| Crystal | System | Method | Energy relative to the unstrained structure [meV per atom] | Average in-plane stress (tensile positive) [GPa] |
|---|---|---|---|---|
| cubic potassium niobate | biaxial ε∥ = -1%, (001) plane | CHGNet 0.3.0 (machine-learned potential) | 3.357 | -4.105 |